DFT results

Q: What does ωB97M-V/C-PCM//B3LYP-D4 give for B–O bond cleavage in B(OH)2-OSi(OH)3 (a borosilicate glass cluster model) by HF2⁻ in aqueous solution (3 additional explicit water molecules, 1 M etchant, associative pathway, not the lowest path found) (remark: this method missed its lab check)?
A: The ΔG‡(25 °C, largest rise from reactants or any earlier minimum) is 43.4 kJ/mol.